{"formula": "amorphous InGaZnO4 (cooled at 270 K/ps)", "case": "O atom (bonded to 1 In and 2 Zn; to 1 In, 1 Ga and 2 Zn without the defect; 2.59 Å from the defect) at an O vacancy holding one H (charge +1; as H on metal; the missing O was bonded to 2 In, 1 Ga and 1 Zn; nearest metals Ga at 1.8 Å, Zn at 2.2 Å, In at 2.6 Å, In at 2.8 Å and Ga at 3.3 Å)", "xc": "r2SCAN", "remark": "such values missed their lab check; a learned potential made the glass", "nuclear quadrupole coupling constant C_Q of ¹⁷O [MHz]": 4.32, "quadrupolar asymmetry parameter ηQ": 0.78}